Simulation summary

Compound	Space group	System	Theory	Result
WRh2Cu	Pmmm	-	SOGGA11	density of states within about 0.2 eV of the Fermi level 0.535 states/eV per atom; mean Fermi velocity 5.861 10⁵ m/s; Drude plasma energy (mean over directions) 6.109 eV; resistivity times mean free path, ρλ (mean over directions) 8.354 10⁻¹⁶ Ω m²
WNi2	No. 63	-	HSE	density of states within about 0.2 eV of the Fermi level 0.263 states/eV per atom
LaC8	P6/mmm	-	r2SCAN+rVV10	density of states within about 0.2 eV of the Fermi level 0.176 states/eV per atom
Zr2TiNb6	No. 69	-	WC	density of states within about 0.2 eV of the Fermi level 1.588 states/eV per atom
NbNi2Al	P4/mmm	on the lattice of NbPd2Al	HSE	density of states within about 0.2 eV of the Fermi level 0.603 states/eV per atom; mean Fermi velocity 4.739 10⁵ m/s
RuRh2Zn	No. 119	-	HISS	density of states within about 0.2 eV of the Fermi level 0.547 states/eV per atom; mean Fermi velocity 5.133 10⁵ m/s
Ta2Zr2VN5	No. 187	-	WC	density of states within about 0.2 eV of the Fermi level 0.413 states/eV per atom
A15 Cr3Si	-	-3% biaxial strain parallel to (111), zero out-of-plane strain	BLYP	density of states within about 0.2 eV of the Fermi level 0.681 states/eV per atom; energy relative to the unstrained cell 38.02 meV/atom; mean in-plane stress, positive in tension -18.69 GPa
CSiGe2	No. 25	-	GGA-PBEsol	density of states within about 0.2 eV of the Fermi level 0.221 states/eV per atom; mean Fermi velocity 9.208 10⁵ m/s
BaAl3	Pmmm	-	PBEsol+D3(BJ)	density of states within about 0.2 eV of the Fermi level 0.338 states/eV per atom
HfPtNiZn	No. 216	-1% equibiaxial strain in (111)	MS-B86bl	density of states within about 0.2 eV of the Fermi level 0.544 states/eV per atom; mean Fermi velocity 5.188 10⁵ m/s; energy relative to the unstrained cell 2.660 meV/atom; mean in-plane stress, positive in tension -2.914 GPa
HfTi2Cu3	P-3m1	-	PBEsol+SOC	density of states within about 0.2 eV of the Fermi level 0.901 states/eV per atom; largest spin moment on one atom 0.711 μB; largest orbital moment on one atom, in size 0.017 μB
Si3C	No. 160	external pressure of 2.5 GPa	r2SCAN+rVV10	density of states within about 0.2 eV of the Fermi level 0.165 states/eV per atom; mean Fermi velocity 6.852 10⁵ m/s
Sr2MgCu	No. 99	fixed Sr2MgAg cell	r²SCAN	density of states within about 0.2 eV of the Fermi level 0.572 states/eV per atom; Drude plasma energy (mean over directions) 3.921 eV; Drude plasma energy (in the basal plane) 3.784 eV; Drude plasma energy (along c) 4.182 eV; resistivity times mean free path, ρλ (mean over directions) 20.13 10⁻¹⁶ Ω m²; resistivity times mean free path, ρλ (in the basal plane) 21.98 10⁻¹⁶ Ω m²
Sn4PbSi3	R3m	-	optB88-vdW	density of states within about 0.2 eV of the Fermi level 0.141 states/eV per atom
HfZrMoZn	No. 99	-	GGA-PBEsol	density of states within about 0.2 eV of the Fermi level 0.865 states/eV per atom; mean Fermi velocity 3.765 10⁵ m/s; shear modulus (Hill average) 44.00 GPa; Young's modulus (Hill average) 118.8 GPa; elastic constant C11 212.8 GPa; elastic constant C12 115.2 GPa